Simulation summary

Compound & System & Theory & Remark & Isotropic hyperfine constant a(²⁹Si) [MHz] & Silicon-29 dipolar hyperfine coupling constant (A∥ − A_iso)/2 [MHz] \\
\hline
sinoite (disilicon dinitride oxide) & copper substitutional on silicon, charge +1, spin 2, about C1 symmetry, nucleus: Si with 1 O at 1.61 Å and 3 N at 1.70 to 1.76 Å, 3.0 Å from the atom with the most spin & HSE06 & the isotropic part lacks core polarization & 7.88 & 0.18 \\